Simulation summary

[harmonic transition-state theory on r2SCAN+rVV10//rev-vdW-DF2] RuO(acac)* → RuO* + acac* on Ru(10-15), acac: acetylacetonate (remark: the same calculation in rev-vdW-DF2 missed its lab check on barriers): base-10 logarithm of the forward reaction rate constant in s⁻¹ at 200 °C = 3.9, base-10 logarithm of the forward reaction rate constant in s⁻¹ at 300 °C = 5.6, base-10 logarithm of the forward reaction rate constant in s⁻¹ at 400 °C = 6.8, common logarithm of the rate constant of the back reaction in s⁻¹ per site, at 300 °C and unit coverages = 1.8
[harmonic transition-state theory on r2SCAN+rVV10//rev-vdW-DF2] the reaction Ir(CH2CHCH2)* + O* → Ir* + CH2CH(CH2)O* on Ir(111) (remark: the same calculation in rev-vdW-DF2 missed its lab check on barriers; the saddle is only one stage's, and another may be higher; DFT didn't follow the whole path): common logarithm of the rate constant of the forward reaction in s⁻¹ per site, at 200 °C and unit coverages = -6.2, common logarithm of the rate constant of the forward reaction in s⁻¹ per site, at 300 °C and unit coverages = -3.0, common logarithm of the rate constant of the forward reaction in s⁻¹ per site, at 400 °C and unit coverages = -0.8, common logarithm of the rate constant of the back reaction in s⁻¹ per site, at 300 °C and unit coverages = 7.6
[harmonic transition-state theory on rev-vdW-DF2] reaction SiN(CH3)2* + H* → HN(CH3)2* + Si* on Ni/Si-terminated NiSi(111) (remark: this method missed its lab check on barriers; the saddle is only one stage's, and another may be higher; a much lower path may exist; DFT didn't follow the whole path): common logarithm of the rate constant of the forward reaction in s⁻¹ per site, at 200 °C and unit coverages = -4.8, common logarithm of the rate constant of the forward reaction in s⁻¹ per site, at 300 °C and unit coverages = -1.5, common logarithm of the rate constant of the forward reaction in s⁻¹ per site, at 400 °C and unit coverages = 0.8, common logarithm of the rate constant of the back reaction in s⁻¹ per site, at 300 °C and unit coverages = -1.2
[harmonic transition-state theory on RPBE//rev-vdW-DF2] reaction Mo(N(CH3)2)2(NH2)* + H* → Mo(N(CH3)2)(NH2)* + HN(CH3)2* on Mo/N-terminated β-Mo2N(001) (remark: the saddle is only one stage's, and another may be higher; DFT didn't follow the whole path): common logarithm of the rate constant of the forward reaction in s⁻¹ per site, at 200 °C and unit coverages = -3.7, common logarithm of the rate constant of the forward reaction in s⁻¹ per site, at 300 °C and unit coverages = -0.7, common logarithm of the rate constant of the forward reaction in s⁻¹ per site, at 400 °C and unit coverages = 1.3, common logarithm of the rate constant of the back reaction in s⁻¹ per site, at 300 °C and unit coverages = 2.3
[harmonic transition-state theory on RPBE//rev-vdW-DF2] CH3C(O)2CHC(CH3)O* → CH3C(CH)O* + CH3C(O)O* on Mo(321): base-10 logarithm of the forward reaction rate constant in s⁻¹ at 200 °C = 6.3, base-10 logarithm of the forward reaction rate constant in s⁻¹ at 300 °C = 7.5, base-10 logarithm of the forward reaction rate constant in s⁻¹ at 400 °C = 8.4, common logarithm of the rate constant of the back reaction in s⁻¹ per site, at 300 °C and unit coverages = -3.1
[harmonic transition-state theory on r2SCAN+rVV10//rev-vdW-DF2] Ti(CH3)(NH2)Cl3* → Ti(CH3)Cl3* + NH2* on N/Ti-terminated TiN(100) (remark: the same calculation in rev-vdW-DF2 missed its lab check on barriers): base-10 logarithm of the forward reaction rate constant in s⁻¹ at 200 °C = -0.7, base-10 logarithm of the forward reaction rate constant in s⁻¹ at 300 °C = 1.6, base-10 logarithm of the forward reaction rate constant in s⁻¹ at 400 °C = 3.2, common logarithm of the rate constant of the back reaction in s⁻¹ per site, at 300 °C and unit coverages = 3.0
[harmonic transition-state theory on optB88-vdW//rev-vdW-DF2] surface reaction HCN_ads → CN_ads + H_ads on CoSi2(110), Co/Si termination (remark: the same calculation in rev-vdW-DF2 missed its lab check on barriers): base-10 logarithm of the forward reaction rate constant in s⁻¹ at 200 °C = 4.8, base-10 logarithm of the forward reaction rate constant in s⁻¹ at 300 °C = 6.2, base-10 logarithm of the forward reaction rate constant in s⁻¹ at 400 °C = 7.3, common logarithm of the rate constant of the back reaction in s⁻¹ per site, at 300 °C and unit coverages = 8.3, log10 of the fraction of gas-phase collisions with the surface that lead to reaction at 300 °C = -0.1
[harmonic transition-state theory on r2SCAN+rVV10//rev-vdW-DF2] the reaction NH2NH* → NHNH* + H* on Ni(111) (remark: the same calculation in rev-vdW-DF2 missed its lab check on barriers): base-10 logarithm of the forward reaction rate constant in s⁻¹ at 200 °C = 0.5, base-10 logarithm of the forward reaction rate constant in s⁻¹ at 300 °C = 2.8, base-10 logarithm of the forward reaction rate constant in s⁻¹ at 400 °C = 4.5, common logarithm of the rate constant of the back reaction in s⁻¹ per site, at 300 °C and unit coverages = 2.6
[harmonic transition-state theory on optB88-vdW//rev-vdW-DF2] the reaction CH3CHCH* → CH3CCH* + H* on Al-terminated θ-CuAl2(001) (remark: the same calculation in rev-vdW-DF2 missed its lab check on barriers): base-10 logarithm of the forward reaction rate constant in s⁻¹ at 200 °C = 3.9, base-10 logarithm of the forward reaction rate constant in s⁻¹ at 300 °C = 5.5, base-10 logarithm of the forward reaction rate constant in s⁻¹ at 400 °C = 6.7, common logarithm of the rate constant of the back reaction in s⁻¹ per site, at 300 °C and unit coverages = 8.7
[harmonic transition-state theory on RPBE//rev-vdW-DF2] *Rh(CH2CHCH2)3 → *Rh(CH2CHCH2)2(CH2CHCH) + *H on CH2CHCH2*-precovered Rh(111), 3.2 CH2CHCH2* nm⁻², 1.57 nm² cell (remark: may be too fast, as any rise to the separated fragments isn't counted; the reactant is unbound in this method, so this means little): base-10 logarithm of the forward reaction rate constant in s⁻¹ at 200 °C = -16.9, base-10 logarithm of the forward reaction rate constant in s⁻¹ at 300 °C = -11.7, base-10 logarithm of the forward reaction rate constant in s⁻¹ at 400 °C = -8.1
[harmonic transition-state theory on r2SCAN+rVV10//rev-vdW-DF2] cyclo[C(CH2CH3)(SiI2)CHCHCHCH]* -> cyclo[C(CH2CH3)(SiI)CHCHCHCH]* + I* on Si-terminated NiSi2(111) (remark: the same calculation in rev-vdW-DF2 missed its lab check on barriers): base-10 logarithm of the forward reaction rate constant in s⁻¹ at 200 °C = 7.9, base-10 logarithm of the forward reaction rate constant in s⁻¹ at 300 °C = 8.8, base-10 logarithm of the forward reaction rate constant in s⁻¹ at 400 °C = 9.4, common logarithm of the rate constant of the back reaction in s⁻¹ per site, at 300 °C and unit coverages = 3.0
[harmonic transition-state theory on rev-vdW-DF2] reaction Ru(EtCp)2* → Ru(cyclo[C(CHCH3)CHCHCHCH])(EtCp)* + H* on Ru/Si-terminated CsCl-type RuSi(110) (remark: this method missed its lab check on barriers): base-10 logarithm of the forward reaction rate constant in s⁻¹ at 200 °C = 4.8, base-10 logarithm of the forward reaction rate constant in s⁻¹ at 300 °C = 6.1, base-10 logarithm of the forward reaction rate constant in s⁻¹ at 400 °C = 7.0, common logarithm of the rate constant of the back reaction in s⁻¹ per site, at 300 °C and unit coverages = 7.2, log10 of the fraction of gas-phase collisions with the surface that lead to reaction at 300 °C = -3.9
[harmonic transition-state theory on RPBE//rev-vdW-DF2] surface reaction Al(C2H5)3Cl_ads → Al(C2H5)3_ads + Cl_ads on CoAl(110), Al/Co termination: base-10 logarithm of the forward reaction rate constant in s⁻¹ at 200 °C = 11.5, base-10 logarithm of the forward reaction rate constant in s⁻¹ at 300 °C = 11.7, base-10 logarithm of the forward reaction rate constant in s⁻¹ at 400 °C = 11.8, common logarithm of the rate constant of the back reaction in s⁻¹ per site, at 300 °C and unit coverages = 2.5
[harmonic transition-state theory on r2SCAN+rVV10//rev-vdW-DF2] the reaction HMe-amd* → Me-amd* + H* on Sc/Si-terminated ScSi(010) (axes c < a < b), HMe-amd: N,N'-dimethylacetamidine, Me-amd: N,N'-dimethylacetamidinate (remark: the same calculation in rev-vdW-DF2 missed its lab check on barriers; the program warned about an electronic state): base-10 logarithm of the forward reaction rate constant in s⁻¹ at 200 °C = 10.9, base-10 logarithm of the forward reaction rate constant in s⁻¹ at 300 °C = 11.4, base-10 logarithm of the forward reaction rate constant in s⁻¹ at 400 °C = 11.8, common logarithm of the rate constant of the back reaction in s⁻¹ per site, at 300 °C and unit coverages = -2.3, log10 of the fraction of gas-phase collisions with the surface that lead to reaction at 300 °C = 0.0
[harmonic transition-state theory on r2SCAN+rVV10//rev-vdW-DF2] C2H6 dissociation (C2H6* → 2 CH3*) on the Si termination of PtSi(011) (b < a < c setting) (remark: the same calculation in rev-vdW-DF2 missed its lab check on barriers): base-10 logarithm of the forward reaction rate constant in s⁻¹ at 200 °C = -5.8, base-10 logarithm of the forward reaction rate constant in s⁻¹ at 300 °C = -2.6, base-10 logarithm of the forward reaction rate constant in s⁻¹ at 400 °C = -0.4, common logarithm of the rate constant of the back reaction in s⁻¹ per site, at 300 °C and unit coverages = -19.3, log10 of the fraction of gas-phase collisions with the surface that lead to reaction at 300 °C = -14.4
[harmonic transition-state theory on RPBE//rev-vdW-DF2] RhF6* + SiCl3* → RhF5* + SiCl3F* on Si-terminated RhSi(011) (MnP-type, b < a < c) (remark: no saddle, as the path falls straight to the products; further bonds break past the saddle): common logarithm of the rate constant of the forward reaction in s⁻¹ per site, at 200 °C and unit coverages = -3.0, common logarithm of the rate constant of the forward reaction in s⁻¹ per site, at 300 °C and unit coverages = -0.4, common logarithm of the rate constant of the forward reaction in s⁻¹ per site, at 400 °C and unit coverages = 1.4, common logarithm of the rate constant of the back reaction in s⁻¹ per site, at 300 °C and unit coverages = -14.9
[harmonic transition-state theory on RPBE//rev-vdW-DF2] dissociation step AlH3(N(CH3)3)(ad) → AlH3(ad) + N(CH3)3(ad) on the Cu(111) slab (remark: it probably has a faster way to split): base-10 logarithm of the forward reaction rate constant in s⁻¹ at 200 °C = 7.0, base-10 logarithm of the forward reaction rate constant in s⁻¹ at 300 °C = 8.1, base-10 logarithm of the forward reaction rate constant in s⁻¹ at 400 °C = 9.0, common logarithm of the rate constant of the back reaction in s⁻¹ per site, at 300 °C and unit coverages = 13.1, log10 of the fraction of gas-phase collisions with the surface that lead to reaction at 300 °C = -4.5
[harmonic transition-state theory on optB88-vdW//rev-vdW-DF2] Al(CH3CH(CH2)CH3)3Cl* → Al(CH3CH(CH2)CH3)2Cl* + CH3CH(CH2)CH3* on the Al/Ni-terminated NiAl(110) surface (remark: the same calculation in rev-vdW-DF2 missed its lab check on barriers; only an estimate, as no saddle converged): base-10 logarithm of the forward reaction rate constant in s⁻¹ at 200 °C = 7.8, base-10 logarithm of the forward reaction rate constant in s⁻¹ at 300 °C = 8.7, base-10 logarithm of the forward reaction rate constant in s⁻¹ at 400 °C = 9.3, common logarithm of the rate constant of the back reaction in s⁻¹ per site, at 300 °C and unit coverages = 4.0
[harmonic transition-state theory on r2SCAN+rVV10//rev-vdW-DF2] COH* → OH* + C* on the Si-terminated C49-TiSi2(021) surface (a < c < b) (remark: the same calculation in rev-vdW-DF2 missed its lab check on barriers): base-10 logarithm of the forward reaction rate constant in s⁻¹ at 200 °C = 9.5, base-10 logarithm of the forward reaction rate constant in s⁻¹ at 300 °C = 9.9, base-10 logarithm of the forward reaction rate constant in s⁻¹ at 400 °C = 10.3, common logarithm of the rate constant of the back reaction in s⁻¹ per site, at 300 °C and unit coverages = -8.2
[harmonic transition-state theory on RPBE//rev-vdW-DF2] the reaction SiCH3* → CH3* + Si* on Co(0001): base-10 logarithm of the forward reaction rate constant in s⁻¹ at 200 °C = -4.5, base-10 logarithm of the forward reaction rate constant in s⁻¹ at 300 °C = -1.5, base-10 logarithm of the forward reaction rate constant in s⁻¹ at 400 °C = 0.6, common logarithm of the rate constant of the back reaction in s⁻¹ per site, at 300 °C and unit coverages = 7.7
[harmonic transition-state theory on optB88-vdW//rev-vdW-DF2] reaction TaBr5* + AlCl2* → TaBr4* + AlBrCl2* on the Al-terminated Al3Ta(110) surface (remark: the same calculation in rev-vdW-DF2 missed its lab check on barriers; further bonds break past the saddle): common logarithm of the rate constant of the forward reaction in s⁻¹ per site, at 200 °C and unit coverages = 12.6, common logarithm of the rate constant of the forward reaction in s⁻¹ per site, at 300 °C and unit coverages = 12.6, common logarithm of the rate constant of the forward reaction in s⁻¹ per site, at 400 °C and unit coverages = 12.5, common logarithm of the rate constant of the back reaction in s⁻¹ per site, at 300 °C and unit coverages = -0.8
[harmonic transition-state theory on r2SCAN+rVV10//rev-vdW-DF2] SiFCH3* dissociation to CH3* + SiF* on Si-terminated WSi2(112) (tetragonal phase) (remark: the same calculation in rev-vdW-DF2 missed its lab check on barriers): base-10 logarithm of the forward reaction rate constant in s⁻¹ at 200 °C = -0.2, base-10 logarithm of the forward reaction rate constant in s⁻¹ at 300 °C = 2.0, base-10 logarithm of the forward reaction rate constant in s⁻¹ at 400 °C = 3.6
[harmonic transition-state theory on rev-vdW-DF2] the reaction RhCl2* → RhCl* + Cl* on Al/Rh-terminated RhAl(110) (remark: this method missed its lab check on barriers): base-10 logarithm of the forward reaction rate constant in s⁻¹ at 200 °C = 9.3, base-10 logarithm of the forward reaction rate constant in s⁻¹ at 300 °C = 10.0, base-10 logarithm of the forward reaction rate constant in s⁻¹ at 400 °C = 10.4, common logarithm of the rate constant of the back reaction in s⁻¹ per site, at 300 °C and unit coverages = 11.5
[harmonic transition-state theory on optB88-vdW//rev-vdW-DF2] the reaction Al(CH3CH(CH2)CH3)Cl* → Al(CH3CH(CH2)CH3)* + Cl* on Al/Ir-terminated IrAl(110) (remark: the same calculation in rev-vdW-DF2 missed its lab check on barriers): base-10 logarithm of the forward reaction rate constant in s⁻¹ at 200 °C = 9.6, base-10 logarithm of the forward reaction rate constant in s⁻¹ at 300 °C = 10.1, base-10 logarithm of the forward reaction rate constant in s⁻¹ at 400 °C = 10.4, common logarithm of the rate constant of the back reaction in s⁻¹ per site, at 300 °C and unit coverages = 11.9
[harmonic transition-state theory on optB88-vdW//rev-vdW-DF2] the reaction NH2* + O* → NH* + OH* on Al-terminated RuAl(100) (remark: the same calculation in rev-vdW-DF2 missed its lab check on barriers; a lower minimum lies just before the saddle): common logarithm of the rate constant of the forward reaction in s⁻¹ per site, at 200 °C and unit coverages = 6.2, common logarithm of the rate constant of the forward reaction in s⁻¹ per site, at 300 °C and unit coverages = 7.4, common logarithm of the rate constant of the forward reaction in s⁻¹ per site, at 400 °C and unit coverages = 8.3
[harmonic transition-state theory on rev-vdW-DF2] the reaction Al(CH3)Cl* → AlCl* + CH3* on Al-terminated γ-TiAl(110) (remark: this method missed its lab check on barriers): base-10 logarithm of the forward reaction rate constant in s⁻¹ at 200 °C = 7.9, base-10 logarithm of the forward reaction rate constant in s⁻¹ at 300 °C = 8.6, base-10 logarithm of the forward reaction rate constant in s⁻¹ at 400 °C = 9.1, common logarithm of the rate constant of the back reaction in s⁻¹ per site, at 300 °C and unit coverages = 11.3
[harmonic transition-state theory on r2SCAN+rVV10//rev-vdW-DF2] AlHBr* → AlBr* + H* on the Al-terminated Al3Ti(110) surface (remark: the same calculation in rev-vdW-DF2 missed its lab check on barriers): base-10 logarithm of the forward reaction rate constant in s⁻¹ at 200 °C = 9.4, base-10 logarithm of the forward reaction rate constant in s⁻¹ at 300 °C = 10.1, base-10 logarithm of the forward reaction rate constant in s⁻¹ at 400 °C = 10.6, common logarithm of the rate constant of the back reaction in s⁻¹ per site, at 300 °C and unit coverages = 10.5
[harmonic transition-state theory on rev-vdW-DF2] surface reaction CHNH_ads → CNH_ads + H_ads on HfN(100), Hf/N termination (remark: this method missed its lab check on barriers; the program warned about an electronic state): base-10 logarithm of the forward reaction rate constant in s⁻¹ at 200 °C = 1.9, base-10 logarithm of the forward reaction rate constant in s⁻¹ at 300 °C = 3.8, base-10 logarithm of the forward reaction rate constant in s⁻¹ at 400 °C = 5.2, common logarithm of the rate constant of the back reaction in s⁻¹ per site, at 300 °C and unit coverages = 7.0
[harmonic transition-state theory on r2SCAN+rVV10//rev-vdW-DF2] Ta(CH3O)3N* → Ta(CH3O)2N* + CH3O* on TaN(10-11) (ε phase, N-term.) (remark: the same calculation in rev-vdW-DF2 missed its lab check on barriers): base-10 logarithm of the forward reaction rate constant in s⁻¹ at 200 °C = 7.1, base-10 logarithm of the forward reaction rate constant in s⁻¹ at 300 °C = 7.9, base-10 logarithm of the forward reaction rate constant in s⁻¹ at 400 °C = 8.5, common logarithm of the rate constant of the back reaction in s⁻¹ per site, at 300 °C and unit coverages = 1.7
[harmonic transition-state theory on rev-vdW-DF2] elementary step SiH3SiH2SiH2* → SiH3SiH2* + SiH2* over the Si termination of hexagonal MoSi2(10-11) (remark: this method missed its lab check on barriers; a bond is so stretched that an adsorbate may be little more than its pieces; the saddle has no imaginary mode on a rigid slab; a lower path, on which other bonds change too, may exist; the barrier may be far too high, as the path may not begin at the reactant's lowest pose): base-10 logarithm of the forward reaction rate constant in s⁻¹ at 200 °C = 6.8, base-10 logarithm of the forward reaction rate constant in s⁻¹ at 300 °C = 8.0, base-10 logarithm of the forward reaction rate constant in s⁻¹ at 400 °C = 8.8, common logarithm of the rate constant of the back reaction in s⁻¹ per site, at 300 °C and unit coverages = 2.9